First-principles data

Q: What does r²SCAN+rVV10 give for rhombohedral ordered KI₀.₃₇₅Br₀.₁₂₅Cl₀.₅ in #166?
A: The VB1–VB2 splitting is 0.00 eV.

Task: estimate the r²SCAN+rVV10 result for orthorhombic Rb₄OF₂ in #55.
Answer: average QTAIM charge of Rb 0.81 e, average QTAIM charge of O -1.48 e and average QTAIM charge of F -0.89 e

Task: estimate the r²SCAN+U+rVV10 result for monoclinic K₂Co(CO₃)₂·4H₂O in #14.
Answer: rigidity modulus 10.8 GPa, Young modulus 29.3 GPa, transverse contraction ratio 0.35, mass per unit volume 2.39 g/cm3, bulk modulus 29.3 GPa and universal anisotropy 1.5

Q: What does r²SCAN+rVV10 give for tetragonal BaAg₂Sb₂ in #129?
A: The ε2 at 0.5 eV excluding the intraband (Drude) term is 28, the ε2 at 0.75 eV excluding the intraband (Drude) term is 17, the ε2 at 1 eV excluding the intraband (Drude) term is 8.3, the ε2 at 1.25 eV excluding the intraband (Drude) term is 4.9, the ε2 at 1.5 eV excluding the intraband (Drude) term is 3.6 and the ε2 at 2 eV excluding the intraband (Drude) term is 10.

Task: estimate the r²SCAN result for Zr2Ti4C3S3 in C2/c.
Answer: minimum Ti–C interatomic distance 2.15 angstrom, minimum Zr–C interatomic distance 2.25 angstrom and minimum Ti–S interatomic distance 2.56 angstrom

Q: What does r²SCAN give for orthorhombic TiPd₅Au₆ in #65?
A: The real part of the relative permittivity at 633 nm is -8.7 and the optical dielectric constant (imaginary part, 633 nm) is 24.

Task: estimate the r²SCAN+U result for orthorhombic manganese chromate in #63.
Answer: distance to the convex hull 68 meV/atom and mass per unit volume 3.74 g/cm3

Q: What does r²SCAN give for orthorhombic NbW₃Mo₈ in #65?
A: The calculated band gap is 0.0 eV.

Task: estimate the r²SCAN result for orthorhombic Sc₆Ni₅Ru in #65.
Answer: C11 195 GPa, C12 82.1 GPa, C13 91.2 GPa, C22 193 GPa, C23 92.1 GPa and C33 182 GPa

Q: What does r²SCAN give for tetragonal Mn₂Co₂NiIrGa₂ in #115?
A: The rigidity modulus is 91.1 GPa, the Young modulus is 236 GPa, the transverse contraction ratio is 0.29, the mass per unit volume is 10.4 g/cm3, the bulk modulus is 189 GPa and the universal anisotropy is 1.5.

Task: estimate the r²SCAN result for monoclinic Ti₆C₃ON₂ in #12.
Answer: ⟨V_Bader⟩(Ti) 7.8 Å^3, ⟨V_Bader⟩(C) 12.2 Å^3, ⟨V_Bader⟩(O) 11.0 Å^3 and ⟨V_Bader⟩(N) 11.7 Å^3

Q: What does r²SCAN give for tetragonal SrRh₂Sn₂ in #139?
A: The calculated band gap is 0.0 eV.

Q: What does r²SCAN+U give for monoclinic Na₃Sr₂WO₆ in #12?
A: The mh* along b is 14 m₀ and the hole effective mass at 4° from the a* axis is 26 m₀.

Q: What does r²SCAN give for tetragonal U₂Pd₂Sn in #127?
A: The electronic DOS at the Fermi energy is 1.00 per eV per atom.

Q: What does r²SCAN give for tetragonal strontium lanthanum aluminate in #107?
A: The 2p-projected electron count per O site in the occupied bands is 5.1 and the DOS-weighted average of E − E_VBM over occupied O 2p states is -1.74 eV.

Q: What does r²SCAN+rVV10 give for FeOCl-type zirconium nitride bromide?
A: The ⟨V_Bader⟩(Zr) is 11.7 Å^3, the ⟨V_Bader⟩(N) is 15.3 Å^3 and the ⟨V_Bader⟩(Br) is 37.4 Å^3.